First-principles data

1. Zr6RhIn [R-3]: r²SCAN calculated energy band gap 0.00 eV
2. CoPdPt₂ [P4/mmm, #123]: r²SCAN calculated energy band gap 0.00 eV
3. Hf3Ir2Zn [Cmmm]: r²SCAN calculated energy band gap 0.00 eV
4. NiIr₂F₉ [P321, #150]: HSE calculated energy band gap 0.45 eV
5. CsBr₄Cl [I4₁/amd, #141]: HSE calculated energy band gap 2.37 eV
6. LiNbO3-type LiReO₃: HSE calculated energy band gap 0.34 eV
7. CsK₂Np₃S₈ [Pc, #7]: HSE calculated energy band gap 1.41 eV
8. InHTe [C2/m, #12]: HSE calculated energy band gap 1.95 eV
9. C₁₀H₁₆N₂O₈ [P1̄, #2]: HSE calculated energy band gap 4.43 eV
10. BaCuRu₅O₁₁ [P6₃mc, #186]: r²SCAN calculated energy band gap 0.12 eV
11. Tl₂BaPuCl₈ [P2/m, #10]: HSE calculated energy band gap 0.91 eV
12. MnS₆F₂ [C2/m, #12]: HSE calculated energy band gap 2.48 eV
13. Tl2BrF3 [C2/m]: HSE calculated energy band gap 2.67 eV
14. Tl₄YCl₇ [C2/m, #12]: r2SCAN+rVV10 calculated energy band gap 3.39 eV
15. YBiOSe₂ [P4/nmm, #129]: HSE calculated energy band gap 1.01 eV
16. Cr₃RhAs₄ [P2/m, #10]: r²SCAN calculated energy band gap 0.00 eV